Computed values

TaSF<sub>2</sub> (space group P4/mmm, tetragonal), +2% biaxial strain in the (001) plane, other dimensions held
functional: DFT (r2SCAN)
theoretical energy band gap: 0.0 eV